We ran r2SCAN on TlGaTe2 (space group C2) and found that its density is 6.34 g/cm^3, its decomposition energy (negative if stable) is 15 meV per atom and its cohesive energy is 2.81 eV per atom.

We ran PBEsol on tetragonal IrK₄LiSn₉ (space group I4mm, no. 107) and found that its density is 4.57 g/cm^3 and its decomposition energy (negative if stable) is 62 meV per atom.

When orthorhombic FeNiP (space group Pnma, no. 62) is calculated with r2SCAN, the density is 7.25 g/cm^3, the decomposition energy (negative if stable) is -11 meV per atom, the cohesive energy is 4.67 eV per atom and the DOS at EF is 0.25 per eV per atom.

When orthorhombic Cu₆Ga₃S₄Sc₂Si₂₅Zr₁₇ (space group Amm2, no. 38) is calculated with r2SCAN, the density is 5.35 g/cm^3, the decomposition energy (negative if stable) is 25 meV per atom, the cohesive energy is 5.48 eV per atom and the DOS at EF is 0.28 per eV per atom.

When orthorhombic NaO₃ (sodium ozonide) (space group Pcca, no. 54) is calculated with r²SCAN+rVV10, the density is 2.35 g/cm^3, the decomposition energy (negative if stable) is 51 meV per atom and the cohesive energy is 3.06 eV per atom.

When trigonal NiO₆Pa₂ (space group P321, no. 150) is calculated with r²SCAN+U, the density is 8.46 g/cm^3 and the decomposition energy (negative if stable) is 23 meV per atom.

We ran r2SCAN on tetragonal Co₂MnSb₂Ta (space group I4̄2d, no. 122) and found that its density is 9.66 g/cm^3, its decomposition energy (negative if stable) is -1 meV per atom, its cohesive energy is 4.55 eV per atom and its DOS at EF is 0.34 per eV per atom.

When monoclinic CO₇Ta₂ (space group P2/m, no. 10) is calculated with r2SCAN, the density is 6.40 g/cm^3 and the cohesive energy is 6.85 eV per atom.

When orthorhombic CuAlS₂ (copper aluminum sulfide) (space group Pna2₁, no. 33) is calculated with r²SCAN+rVV10, the density is 3.53 g/cm^3, the decomposition energy (negative if stable) is 7 meV per atom and the cohesive energy is 4.47 eV per atom. Measurements on CuAlS2 (chalcopyrite, I-42d) find a density of 3.47 g/cm³.

When monoclinic CN₄Zr₂ (space group P2₁/c, no. 14) is calculated with r2SCAN, the density is 5.06 g/cm^3, the decomposition energy (negative if stable) is 91 meV per atom and the cohesive energy is 6.64 eV per atom.

We ran r²SCAN+rVV10 on orthorhombic Ag₂Se₄SiZn (space group I222, no. 23) and found that its density is 5.70 g/cm^3, its decomposition energy (negative if stable) is 31 meV per atom and its cohesive energy is 3.38 eV per atom.

We ran r2SCAN on trigonal AuRhSn₂ (space group P3̄m1, no. 164) and found that its density is 10.80 g/cm^3, its decomposition energy (negative if stable) is -21 meV per atom, its cohesive energy is 4.18 eV per atom and its DOS at EF is 0.40 per eV per atom.